formula, symmetry, functional, direct absorption edge (α = 10 μm⁻¹) [eV], ideal solar conversion efficiency of a 0.5 micron thick PV cell without phonon-assisted absorption [%]
Ag(HF2)F3, P-1, r²SCAN+rVV10 shifted to the HSE06 gap, 1.80, 26.3